Formula	Symmetry	System	Functional	Remark	Result
MgNi4O6	Cmcm	neutral O vacancy, at the O-rich extreme	r2SCAN meta-GGA	-	formation energy 2.3 eV
Nb5Si3	P63/mcm	dilute Pt solute	r2SCAN meta-GGA	-	heat of solution of Pt -0.80 eV; heat of solution of Pt at saturation 0.36 eV; change of volume by one atom of Pt 3.6 Å³
Ti3VN2	Cmcm	-	r2SCAN meta-GGA	-	net magnetic moment 0.0 μB/atom
MgSb2Te4	R-3m	-	r2SCAN meta-GGA	-	density 5.72 g/cm³; energy above competing phases 22 meV/atom; cohesive energy 2.64 eV/atom
CaPdCu	Imma	-	r2SCAN meta-GGA	-	shear modulus 37 GPa; Young's modulus 97 GPa
Ba3Ta4O12	Im-3m	-	a search for hops corrected in HSE06 (with a learned potential, which alone relaxed some or all structures)	-	migration barrier for interstitial H along the easiest path, by HSE06 1.66 eV
MgCrTi(PO4)3	R3c	-	r2SCAN+U+rVV10	the magnetic order is undecided	net magnetic moment 0.2 μB/atom
Ga7Te10	R32	Mg interstitial defect	the study of a defect (r2SCAN+rVV10, against HSE06's band edges)	-	defect's formation energy in mid-gap, under the growth that favours it 0.88 eV; interstitial's formation energy in mid-gap, from its element -0.95 eV
In7V8WO32	C2/m	-	HSEsol	-	calculated band gap 1.2 eV
(10-15)-oriented HfZr4N surface	P6_3/mmc	-	r2SCAN meta-GGA	-	surface energy 1.8 J/m2
Ti2Ge3Si	C222_1	Ga in dilute solid solution	r2SCAN meta-GGA	-	heat of solution of Ga -0.15 eV; heat of solution of Ga at saturation -0.06 eV; change of volume by one atom of Ga 3.4 Å³
RbGaTe2	I4/mcm	-	r2SCAN+rVV10	-	formation energy -0.8 eV/atom
CaPb7Zr4Ti4O24	Fmm2	-	r2SCANh	-	calculated band gap 3.4 eV
Nb2Mo2AlC3	P6_3/mmc	-	r2SCAN meta-GGA	-	surface energy of the lowest termination of the easiest face at the C-rich limit 1.81 J/m²; work function of the lowest termination of the easiest face at the C-rich limit 3.88 eV
Ba5SrO6	C2/m	-	the study of doping limits (r2SCAN, against HSE06's band edges)	-	n-type doping limit below the conduction-band bottom -0.57 eV; p-type doping limit above the valence-band top 0.31 eV; lower doping limit -0.57 eV
SrPbO2	P2_1/m	-	rev-vdW-DF2	-	volume 20 Å³/atom